Computed values

According to DD-PBE0 on HSE06 geometries, gold at a substitutional site paired with tin at a substitutional site in silicon (Si) (charge 0, spin 1/2, about Cs symmetry, nucleus: Si with 3 Si at 2.32 to 2.36 Å and 1 Au at 2.36 Å, 4.13 Å from the atom with the most spin) (remark: rough, as it's sensitive to the k-mesh; the isotropic part lacks core polarization) has an isotropic hyperfine interaction with the ²⁹Si nucleus of 20.5 MHz and a b(²⁹Si) (A∥ = a + 2b) of 2.00 MHz. According to r2SCAN, CuBe (space group No. 221) (under (112)[-1-11] shear, all other stress components relaxed) (remark: the structure may change to another form before the highest stress) has a ΔV/V0 at shear strain γ = 24.5% of 1.3 %, a ΔV/V0 at shear strain γ = 26.2% of 1.4 %, a ΔV/V0 at shear strain γ = 28% of 1.6 %, a ΔV/V0 at shear strain γ = 28.6% of 1.6 %, a ΔV/V0 at shear strain γ = 29.2% of 1.6 % and a ΔV/V0 at shear strain γ = 30.3% of 1.7 %. According to LAK on r²SCAN geometries, an O atom (bonded to 1 In, 2 Ga and 1 Zn; to 2 Ga and 1 Zn without the defect; 2.54 Å from the defect) at an O vacancy (charge 0; the missing O was bonded to 1 In and 2 Ga; nearest metals Ga at 1.3 Å, In at 1.9 Å, Ga at 2.0 Å, Zn at 3.3 Å and Ga at 3.4 Å) in amorphous In-Ga-Zn-O (In:Ga:Zn = 1:4:1) (remark: such values missed their lab check; a learned potential made the glass) has a nuclear quadrupole coupling constant C_Q of ¹⁷O of -3.38 MHz. At the PBEsol level, the band of the Si-O stretch of OH bonded to Si (mixed with the bend of OH bonded to Si; motion of the slab's own bonds; the higher in wavenumber of 2 such; 4 modes per cell) at the reacting site after the step O-H* + Si(nPr)(OMe)3 → O-Si(nPr)(OMe)2* + MeOH on α-cristobalite SiO2(101) with 4.9 single silanols per nm² (1.6 nm² cell) (remark: the product may have lower forms) shows a mean length of the bonds involved in the stretch of 1.627 Å. According to ωB97M-V/SMD//B3LYP-D4, the first transition state in the aqueous cleavage of the Zn-O bond of Zn(OH)(H2O)2-OSn(OH)3 (a cluster model of an oxide of In, Ga, Zn or Sn, such as IGZO or ITO) by HCl (3 further explicit waters, etchant at 1 mol/L, its parts already together, a path on which the metal first binds the new group; at this point: Zn-Cl forms) has a WBI of the Zn–O bond to the leaving group of 0.18. According to G0W0@ωB97X-D3(BJ)//ωB97X-D3(BJ), gaseous PHCl (name: chlorohydridophosphorus) (remark: not checked against measurements) has a binding energy of occupied level 1 counted down from the HOMO, degenerate levels counted once of 9.3 eV, a binding energy of occupied level 2 counted down from the HOMO, degenerate levels counted once of 10.9 eV, a binding energy of occupied level 3 counted down from the HOMO, degenerate levels counted once of 11.2 eV, a binding energy of occupied level 4 counted down from the HOMO, degenerate levels counted once of 12.6 eV, a binding energy of occupied level 5 counted down from the HOMO, degenerate levels counted once of 13.1 eV and a binding energy of occupied level 6 counted down from the HOMO, degenerate levels counted once of 13.3 eV. At the G0W0@ωB97X-D3(BJ)//ωB97X-D3(BJ) level, gaseous Mg(EtCp) (name: (ethylcyclopentadienyl)magnesium) (remark: not checked against measurements) shows a binding energy of occupied level 13 counted down from the HOMO, degenerate levels counted once of 17.5 eV, a binding energy of occupied level 14 counted down from the HOMO, degenerate levels counted once of 17.9 eV, a binding energy of occupied level 15 counted down from the HOMO, degenerate levels counted once of 20.3 eV, a binding energy of occupied level 16 counted down from the HOMO, degenerate levels counted once of 22.1 eV, a binding energy of occupied level 17 counted down from the HOMO, degenerate levels counted once of 24.5 eV and a binding energy of occupied level 18 counted down from the HOMO, degenerate levels counted once of 26.7 eV. At the HSE06 on r²SCAN geometries level, an O atom (bonded to 3 In; 3.25 Å from the defect) at interstitial H (charge +1; as a hydroxyl; nearest metals Zn at 2.4 Å, Zn at 2.4 Å, Zn at 2.5 Å, In at 2.7 Å and Zn at 2.8 Å) in amorphous In-Ga-Zn-O (In:Ga:Zn = 1:1:2) (remark: such values missed their lab check; a learned potential made the glass; includes a lasting rearrangement of the glass) shows a nuclear quadrupole coupling constant C_Q of ¹⁷O of 6.52 MHz. According to HSE06 on r²SCAN geometries, a Ga atom (bonded to 4 O; 3.90 Å from the defect) at an O vacancy (charge 0; the missing O was bonded to 1 In and 3 Zn; nearest metals In at 1.8 Å, Zn at 1.9 Å, Zn at 2.1 Å, Zn at 2.7 Å and Zn at 3.7 Å) in amorphous In-Ga-Zn oxide (In:Ga:Zn = 5:1:6) (remark: such values missed their lab check; a learned potential made the glass; the sign means little, as η is near 1) has a ⁷¹Ga quadrupole coupling constant (C_Q) of -18.4 MHz. According to RPBE//rev-vdW-DF2, the reaction MoH2Cp2* → MoH2(Cp)* + (Cp)* on Mo(110) precovered with 4.6 H per nm² (1.75 nm² cell) (remark: an adsorbate's ring lies on the surface, and has nearly left its metal) has an activation energy (Ea) relative to the adsorbed reactant state of 0.10 eV. According to LAK + Landauer transport, Mg substituting for Ni at the Σ3 (111)[1-10] symmetric tilt grain boundary in CsCl-type NiAl (7.04 solute atoms per nm²) (remark: the same calculation in r2SCAN missed its lab check on pure metals' clean boundaries; the solute changed the boundary's structure; may not be converged) has an excess specific resistance relative to the clean boundary of 1.18 fΩ m², an area-specific resistance of 1.90 fΩ m², an electron reflection coefficient R (mean) of 67.1 % and a ballistic Landauer conductance per unit area of 0.3542 ×10¹⁵ S/m². At the BEEF-vdW on rescaled rev-vdW-DF2 geometries level, In in place of one Si atom 5.1 Å below the Si/Ti-terminated Ti5Si3(0001) surface (remark: the same calculation in rev-vdW-DF2 missed its lab check on pure metals; run without spin, though it may be magnetic) shows a reaction energy of In-for-Si substitution by InH₃ gas, with 3/2 H₂(g) and solid Si as by-products of 0.46 eV. At the r2SCAN level, an O atom (bonded to 2 In and 1 Ga; 3.44 Å from the defect) at interstitial H (charge -1; as H on metal; nearest metals In at 1.9 Å, In at 1.9 Å, In at 2.8 Å, Ga at 3.0 Å and Ga at 3.1 Å) in amorphous In-Ga-Zn-O (In:Ga:Zn = 2:3:1) (remark: not checked against measurements; a learned potential made the glass; usually not the lowest form at this charge; includes a lasting rearrangement of the glass; without the cell's charged background, about 0.2 eV higher per unit of positive charge; with the core hole its sign may differ) shows an initial-state O 1s binding energy relative to the average for oxygen in the defect-free film of -0.68 eV and a defect-induced initial-state shift in the O 1s binding energy of the same atom of -0.17 eV. At the rev-vdW-DF2 level, Rh(CH3C(O)CHC(CH2)O)(acac) adsorbed on Rh(100) (acac: acetylacetonate) shows an adsorbate net charge from Bader charge analysis of -0.50 e, a Δφ on adsorption at 1.82 nm² per adsorbate of -0.75 eV and a highest harmonic vibrational frequency of the adsorbate of 3063 1/cm. According to HSE06, a calcium substitutional on zirconium paired with a tantalum substitutional on zirconium in monoclinic zirconium dioxide (space group No. 14) (charge state -2, total spin 1/2, approximate point group C1) has a total net spin on calcium atoms of 0.00 electrons, a total net spin on oxygen atoms of 0.24 electrons, a total net spin on tantalum atoms of 0.64 electrons and a total net spin on zirconium atoms of 0.12 electrons. According to PBEsol ΔSCF on r²SCAN geometries, a mercury substitutional on silicon in 4H-silicon carbide (4H polytype, charge -2, on the Si site with 4 C at 1.89 to 1.90 Å, atom: C with 3 Si at 1.80 to 1.81 Å and 1 Hg at 2.18 Å, 2.2 Å from the defect) (remark: such values missed their lab check) has a C 1s BE shift referenced to the same crystallographic site in the pristine host of -1.63 eV and a C 1s binding energy minus its site-averaged value in the defect-free lattice of -1.60 eV.